Simulation summary

According to rev-vdW-DF2//r²SCAN+rVV10, acetic acid on the clean GaP(110) surface (adsorbed without dissociation, 0.80/nm²) (remark: the same calculation in r2SCAN+rVV10 missed its lab check) has a binding energy to the surface (negative if bound) of -0.99 eV.